Q: What does GGA-PBEsol give for the LuHf$_{2}$Zr(11$\bar{2}$0) surface (P$\bar{6}$m2) (6.4 Å thick film)?
A: The DOS within ~0.2 eV of E$_{F}$ is 1.227 states/eV per atom.

Task: estimate the GGA-PBEsol result for the TaSnS$_{2}$(11$\bar{2}$0) surface (P6$_{3}$/mmc) (8.2 Å thick film).
Answer: DOS within ~0.2 eV of E$_{F}$ 0.372 states/eV per atom

Task: estimate the SCC-DFTB (tight binding) result for the metallic silver(11$\bar{2}$0) surface (R$\bar{3}$m) (7.2 Å thick film).
Answer: DOS within ~0.2 eV of E$_{F}$ 0.294 states/eV per atom

Q: What does rVV10 give for the PdFe$_{3}$(1 1 0) surface (Fm$\bar{3}$m) (8.3 Å thick film)?
A: The DOS within ~0.2 eV of E$_{F}$ is 1.008 states/eV per atom, the near-E$_{F}$ spin polarization is -62.67 % and the largest local magnetic moment (spin contribution) is 2.906 μB.